PBEsol predicts that CdHgTe2 (cadmium mercury telluride) in P-4m2 (+2% axial strain along [100] at fixed cross-section) has a ⟨dNN⟩ of 2.832 Å, a minimum first-shell coordination distance d_min of Hg of 2.837 Å and a distance from Hg to its farthest first-shell neighbor of 2.844 Å.